Calculated properties

| crystal | symmetry | theory | S (undoped, τ ∝ 1/DOS, 900 K) [uV/K] |
|---|---|---|---|
| AuRhS2 | R-3m, No. 166 | HSE06 + SOC | -644 |